First-principles data

CaLa₃InSnGe₄ (space group Pm, no. 6) by BEEF-vdW => volume 27 Å³/atom
AcAuAsH (space group P3m1, no. 156), Auᵢ[0], 32-atom host supercell, chemical potentials taken from the elemental phases by DFT-HSE06 (remark: doubtful: it includes the strain energy of another functional's geometry) => formation energy 2.5 eV
ordered Cd₀.₂₅Zn₀.₇₅O (space group I4̄2m, no. 121), Sb_{Cd}, 1 of 4 replaced by DFT-r2SCAN => lattice constant a 4.726 Å, lattice constant c 9.305 Å, mean distance from the doped site to its 4 nearest neighbours 2.164 Å, change in volume per atom 1.669 %
HfAgZn, (100)-oriented film, film thickness ~8 Å, plane indexed on the ordered lattice, Cu replacing the outermost Ag atoms by DFT-r2SCAN => work function 3.8 eV
InCuHfSe₃ (space group Cmcm, no. 63), Pb_{In}, 1 of 6 replaced by DSH => calculated gap between filled and empty levels 0.000 eV, largest spin moment on one atom 0.097 μB
LaYSeS (space group R3m, no. 160), In_{Y}, 1 of 7 replaced by DFT-r2SCAN => lattice constant a 4.135 Å, lattice constant c 20.42 Å, mean distance from the doped site to its 6 nearest neighbours 3.014 Å, change in volume per atom 1.998 %
ordered Mg₀.₂Cd₀.₄Zn₀.₄S (space group Imm2, no. 44), (010) facet, 7.9 Å slab by DFT-HSE06 => electron affinity 3.6 eV
BaSrGe₃ (space group Cmcm, no. 63) by DFT-PBEsol => volume 27 Å³/atom